Calculated properties

Calculations on Ba$_2$O$_6$RuTa (space group Fm$\bar{3}$m) with PBEsol yield a magnetic moment per atom of 0.1 μB/atom.
With PET-OMat-S (machine-learned potential), we obtain for face-centered cubic magnesium metal an isotropic shear modulus μ (Hill approximation) of 12.10 GPa, a Young's modulus (Voigt–Reuss–Hill average) of 31.65 GPa, an energy per atom referenced to the R$\bar{3}$m structure of 7.97 meV/atom, an isotropic Poisson ratio (VRH) of 0.308, a v$_L$ (polycrystal) of 4.972 km/s and a S-wave velocity of the polycrystalline material of 2.617 km/s. As measured, Mg (A3, P63/mmc) has a Poisson's ratio of 0.291 (298 K). As measured, Mg (P63/mmc) has a transverse speed of sound of 3163 m/s (293 K). As measured, Mg (hcp, P63/mmc) has a shear modulus of 16.5 GPa and a Young's modulus of 44 GPa (293 K). As measured, Mg (phase not stated) has a longitudinal speed of sound of 5.77 km/s (polycrystal, drawn and annealed).
Calculations on In3AlO6 (space group R3) with HSE06@PBE yield a calculated VBM–CBM gap of 3.4 eV.
Calculations on HfTi2O6 (space group C222) with r2SCAN yield a calculated VBM–CBM gap of 4.1 eV.
Calculations on CP$_4$Zr$_5$ (space group R$\bar{3}$m) (at 6 GPa) with PBEsol yield a calculated VBM–CBM gap of 0.0 eV.
Calculations on CoNbSn half-Heusler (+1.5% biaxial strain in the (001) plane) with PBEsol yield a strain energy of 7.820 meV/atom and a mean in-plane stress (negative in compression) of 5.039 GPa.
Calculations on SiGe (space group P-6m2) with GW (G₀W₀@PBEsol) yield a calculated E$_g$^dir of 1.004 eV.
With PBE, we obtain for TiYAl2O6 (space group P4/mmm) an E$_{form}$ of -2.7 eV atom⁻¹.
Calculations on Co$_6$FeMn (space group Fm$\bar{3}$m) with PW91 yield a magnetic moment per atom of 1.6 μB/atom.
Calculations on zinc(II) selenide (space group P6$_3$mc) (on the lattice of ZnS) with MACE-MPA-0 (machine-learned potential) yield an elastic stiffness constant C$_{44}$ of 15.98 GPa.
With PBE, we obtain for COTiZn (space group R3m) (+1.5% biaxial strain in the (10-10) plane, other dimensions held) a lowest zone-center optical phonon frequency (negative if imaginary) of 135.6 1/cm.
Calculations on a 2D sheet of HfI$_2$Te$_2$ with PBEsol yield a direction-averaged hole mass m$_h$ (harmonic mean) of 1.303 m_e.
With PET-OMat-S (machine-learned potential), we obtain for C$_2$CrNb (space group P$\bar{6}$m2) an E$_{form}$ of 0.0 eV atom⁻¹.
Calculations on α-cesium tin triiodide with r2SCAN yield an isotropic Poisson ratio (VRH) of 0.286, a v$_L$ (polycrystal) of 2.601 km/s, a S-wave velocity of the polycrystalline material of 1.425 km/s and a Debye temperature from elastic wave velocities of 129.6 K.
With PBE, we obtain for ordered Si$_{0.5}$Sn$_{0.5}$ (space group P3m1) an a of 4.258 Å, a c-axis length of 10.66 Å, a volumetric mass density of 4.370 g/cm3, an average nearest-neighbor distance of 2.588 Å, a shortest Si–X distance (X in the first shell) of 2.539 Å and a distance from Si to its farthest first-shell neighbor of 2.641 Å.
Calculations on La2CH2 (space group I-4m2) (at 2 GPa) with LAK yield an atomic volume of 25 Å³/atom.
With CHGNet 0.3.0+D3(BJ) (machine-learned potential), we obtain for zirconium tetraiodide (space group P$\bar{4}$3m) (-2% biaxial strain in the (001) plane) a strain energy of 1.325 meV/atom and a mean in-plane stress (negative in compression) of -0.244 GPa.
With LAK, we obtain for Mg$_2$Ni (space group Fm$\bar{3}$m) a calculated VBM–CBM gap of 0.0 eV.
Calculations on STe$_2$Zn$_3$ (space group C222) (+2.4% biaxial strain in the (001) plane) with PBEsol yield a direction-averaged hole mass m$_h$ (harmonic mean) of 0.214 m_e, a strain energy of 5.813 meV/atom and a mean in-plane stress (negative in compression) of 1.658 GPa.
With rev-vdW-DF2, we obtain for Cr$_2$P$_4$TaW (space group Amm2) (at 9 GPa) a mean density of states in a window of roughly ±0.2 eV centred on E$_F$ of 0.432 states/eV per atom.
With GLLB-SC, we obtain for Ag2LiCl2Br (space group P3m1) (+3% biaxial strain in the (0001) plane) (remark: doubtful) a direction-averaged hole mass m$_h$ (harmonic mean) of 1.303 m_e.
With PBEsol, we obtain for In$_4$NSb$_3$ (space group P$\bar{4}$m2) a lowest zone-center optical phonon frequency (negative if imaginary) of 23.79 1/cm.
With PET-MAD-S 1.6 (machine-learned potential), we obtain for InAuS (space group Cmme) an atomic volume of 29 Å³/atom.
With r2SCAN, we obtain for AuCuSn8 (space group C222) an E$_{form}$ of 0.1 eV atom⁻¹.